{"formula": "Mn3Si", "sg": "P63/mmc", "xc": "DFT (r2SCAN)", "remark": "not the ground state; doubtful", "G_VRH [GPa]": 77.73, "Young's modulus (Voigt–Reuss–Hill average) [GPa]": 195.0, "C11 [GPa]": 227.1, "C12 [GPa]": 101.6, "C13 [GPa]": 63.95, "C33 [GPa]": 277.4}
{"formula": "TiAuIn2", "sg": "P4/mmm, #123", "xc": "SevenNet-0 (machine-learned potential)", "G_VRH [GPa]": 13.39, "Young's modulus (Voigt–Reuss–Hill average) [GPa]": 38.29, "C11 [GPa]": 105.9, "C12 [GPa]": 82.04, "C13 [GPa]": 82.87, "C33 [GPa]": 108.1}
{"formula": "In7AsSb6", "sg": "R3m, #160", "xc": "PET-MAD-S 1.6 (machine-learned potential)", "G_VRH [GPa]": 21.45, "Young's modulus (Voigt–Reuss–Hill average) [GPa]": 55.58, "C11 [GPa]": 78.49, "C12 [GPa]": 30.43, "C13 [GPa]": 26.43, "C33 [GPa]": 84.20}
{"formula": "NbW2C", "sg": "Cmcm, #63", "xc": "PET-MAD-S 1.6 (machine-learned potential)", "G_VRH [GPa]": 107.5, "Young's modulus (Voigt–Reuss–Hill average) [GPa]": 283.3, "isotropic Poisson ratio (VRH)": 0.318, "isotropic aggregate V_P [km/s]": 5.257, "polycrystalline transverse sound velocity [km/s]": 2.717, "Debye temperature from elastic constants [K]": 380.6}
{"formula": "Ti2CuAl", "sg": "P4/mmm, #123", "xc": "PET-OMat-S (machine-learned potential)", "remark": "doubtful: the cell is unstable against strain in DFT", "G_VRH [GPa]": 36.28, "Young's modulus (Voigt–Reuss–Hill average) [GPa]": 98.52, "C11 [GPa]": 159.6, "C12 [GPa]": 80.85, "C13 [GPa]": 99.92, "C33 [GPa]": 159.7}
{"formula": "β-cristobalite silica", "sg": "I-42d, #122", "xc": "DFT (r2SCAN)", "G_VRH [GPa]": 32.74, "Young's modulus (Voigt–Reuss–Hill average) [GPa]": 66.91, "ΔE (vs. P41212 phase) [meV per atom]": -1.21, "isotropic Poisson ratio (VRH)": 0.022, "isotropic aggregate V_P [km/s]": 5.502, "experiment": "SiO2 (amorphous): Poisson's ratio = 0.17 (glass), longitudinal speed of sound = 5.76 km/s; SiO2 (amorphous, fused quartz): Young's modulus = 72.4 GPa; SiO2 (amorphous, silica glass): shear modulus = 31.2 GPa"}
{"formula": "Ti2Pt", "sg": "I4/mmm", "xc": "EAM (force field)", "G_VRH [GPa]": 29.10, "Young's modulus (Voigt–Reuss–Hill average) [GPa]": 81.91, "C11 [GPa]": 154.7, "C12 [GPa]": 139.3, "C13 [GPa]": 148.9, "C33 [GPa]": 158.0}
{"formula": "Co2WAl", "sg": "P4/mmm", "xc": "PET-OMAD-S (machine-learned potential)", "G_VRH [GPa]": 127.0, "Young's modulus (Voigt–Reuss–Hill average) [GPa]": 320.9, "C11 [GPa]": 431.1, "C12 [GPa]": 116.1, "C13 [GPa]": 161.2, "C33 [GPa]": 307.6}
{"formula": "Mg3Te2Cl2", "sg": "I213", "xc": "PET-MAD-S 1.6 (machine-learned potential)", "G_VRH [GPa]": 11.13, "Young's modulus (Voigt–Reuss–Hill average) [GPa]": 30.21, "C11 [GPa]": 52.32, "C12 [GPa]": 26.88, "C44 [GPa]": 10.18, "isotropic Poisson ratio (VRH)": 0.358}
{"formula": "ScTeSe", "sg": "Cm", "xc": "PET-MAD-S 1.6 (machine-learned potential)", "G_VRH [GPa]": 21.76, "Young's modulus (Voigt–Reuss–Hill average) [GPa]": 57.20, "isotropic Poisson ratio (VRH)": 0.314, "isotropic aggregate V_P [km/s]": 3.754, "polycrystalline transverse sound velocity [km/s]": 1.953, "Debye temperature from elastic constants [K]": 224.3}
{"formula": "Cs2MnCl5Br", "sg": "I4mm, #107", "xc": "MACE-MPA-0 (machine-learned potential)", "G_VRH [GPa]": 4.98, "Young's modulus (Voigt–Reuss–Hill average) [GPa]": 11.78, "C11 [GPa]": 13.17, "C12 [GPa]": 2.56, "C13 [GPa]": 2.37, "C33 [GPa]": 14.83}
{"formula": "Nb3WMo4", "sg": "P4/mmm, #123", "xc": "PET-MAD-S 1.6 (machine-learned potential)", "G_VRH [GPa]": 75.12, "Young's modulus (Voigt–Reuss–Hill average) [GPa]": 195.9, "C11 [GPa]": 305.0, "C12 [GPa]": 100.3, "C13 [GPa]": 98.36, "C33 [GPa]": 297.2}
{"formula": "ordered SnS0.6Se0.4", "sg": "Immm, #71", "xc": "DFT (PBEsol)", "G_VRH [GPa]": 31.89, "Young's modulus (Voigt–Reuss–Hill average) [GPa]": 80.98, "isotropic Poisson ratio (VRH)": 0.270, "isotropic aggregate V_P [km/s]": 4.216, "polycrystalline transverse sound velocity [km/s]": 2.367, "Debye temperature from elastic constants [K]": 269.2}
{"formula": "NaLiTe", "sg": "P4/nmm", "xc": "DFT (PBEsol)", "G_VRH [GPa]": 14.87, "Young's modulus (Voigt–Reuss–Hill average) [GPa]": 37.23, "C11 [GPa]": 52.34, "C12 [GPa]": 6.85, "C13 [GPa]": 16.24}
{"formula": "Ba2Sc2O5", "sg": "C2/m, #12", "xc": "DFT (PBEsol)", "G_VRH [GPa]": 44.39, "Young's modulus (Voigt–Reuss–Hill average) [GPa]": 113.7, "isotropic Poisson ratio (VRH)": 0.280, "isotropic aggregate V_P [km/s]": 5.350, "polycrystalline transverse sound velocity [km/s]": 2.956}
{"formula": "SnSi5", "sg": "Imm2, #44", "xc": "DFT (PBEsol)", "G_VRH [GPa]": 51.92, "Young's modulus (Voigt–Reuss–Hill average) [GPa]": 128.5, "isotropic Poisson ratio (VRH)": 0.238, "estimated Vickers hardness (empirical correlation) [GPa]": 7.840, "isotropic aggregate V_P [km/s]": 6.813}
{"formula": "Rb2CdO2", "sg": "I4/mmm, #139", "xc": "MACE-MPA-0 (machine-learned potential)", "G_VRH [GPa]": 9.57, "Young's modulus (Voigt–Reuss–Hill average) [GPa]": 24.70, "C11 [GPa]": 25.66, "C12 [GPa]": 7.19, "C13 [GPa]": 16.67, "C33 [GPa]": 74.70}
{"formula": "MgIn2GeN4", "sg": "I-42m, #121", "xc": "PET-MAD-S 1.6 (machine-learned potential)", "G_VRH [GPa]": 72.25, "Young's modulus (Voigt–Reuss–Hill average) [GPa]": 185.9, "C11 [GPa]": 205.4, "C12 [GPa]": 109.2, "C13 [GPa]": 121.4, "C33 [GPa]": 189.3}
{"formula": "Hf8Rh2AgAu", "sg": "I4/mmm, #139", "xc": "MACE-MPA-0 (machine-learned potential)", "G_VRH [GPa]": 56.46, "Young's modulus (Voigt–Reuss–Hill average) [GPa]": 150.6, "highest Γ-point phonon frequency of the simulation cell [cm^-1]": 163.5, "energy of mixing ΔE_mix (reference states: Hf4RhAu and Hf4RhAg, both in space group P4/mmm) [meV per atom]": -4.690, "isotropic Poisson ratio (VRH)": 0.334, "isotropic aggregate V_P [km/s]": 4.067}
{"formula": "Ag2CuIn", "sg": "Pmm2, #25", "xc": "MACE-MPA-0 (machine-learned potential)", "remark": "doubtful: it relaxed to a cell whose proportions differ from the given one's by over 8%", "G_VRH [GPa]": 14.17, "Young's modulus (Voigt–Reuss–Hill average) [GPa]": 40.13, "C11 [GPa]": 81.97, "C12 [GPa]": 79.05, "C13 [GPa]": 77.11, "C33 [GPa]": 87.55}
{"formula": "V6ZnAu", "sg": "Pm-3, #200", "xc": "MACE-MPA-0 (machine-learned potential)", "G_VRH [GPa]": 28.88, "Young's modulus (Voigt–Reuss–Hill average) [GPa]": 80.89, "C11 [GPa]": 157.5, "C12 [GPa]": 124.2, "C44 [GPa]": 41.77, "isotropic Poisson ratio (VRH)": 0.400}
{"formula": "Zn2ZrO4", "sg": "Fd-3m, #227", "xc": "DFT (PBEsol)", "G_VRH [GPa]": 43.55, "Young's modulus (Voigt–Reuss–Hill average) [GPa]": 120.3, "C11 [GPa]": 197.9, "C12 [GPa]": 153.2, "C44 [GPa]": 67.97}
{"formula": "KLi2VO4", "sg": "I-42m, #121", "xc": "DFT (PBEsol)", "G_VRH [GPa]": 29.36, "Young's modulus (Voigt–Reuss–Hill average) [GPa]": 74.97, "C11 [GPa]": 112.4, "C12 [GPa]": 47.84, "C13 [GPa]": 33.28}
{"formula": "Pt4InSn7", "sg": "P-43m, #215", "xc": "PET-OMAD-S (machine-learned potential)", "G_VRH [GPa]": 16.58, "Young's modulus (Voigt–Reuss–Hill average) [GPa]": 47.01, "highest Γ-point phonon frequency of the simulation cell [cm^-1]": 165.6, "energy of mixing ΔE_mix (reference states: PtSn2 and PtIn2, both in space group Fm-3m) [meV per atom]": -8.188, "isotropic Poisson ratio (VRH)": 0.418, "isotropic aggregate V_P [km/s]": 3.300}